DFT results

We ran r2SCAN meta-GGA on an O atom (neighbours Zn at 2.04 Å (which has 4 O), In at 2.08 Å (4 O), In at 2.29 Å (6 O), In at 2.45 Å (5 O); 2.83 Å from the defect) at an O vacancy holding one H (charge +1; as H on metal; the missing O was bonded to 1 In and 2 Zn; nearest metals Zn at 2.0 Å, In at 2.1 Å, Zn at 2.3 Å, Ga at 2.8 Å and Ga at 3.0 Å) in amorphous InGaZnO4 (remark: not checked against measurements; a learned potential made the glass; without the cell's charged background, about 0.2 eV higher per unit of positive charge; with the core hole its sign may differ) and found that its initial-state O 1s binding-energy shift (relative to its element's mean in the defect-free film) is 0.08 eV and its initial-state O 1s binding-energy shift (relative to the same atom without the defect) is 0.40 eV.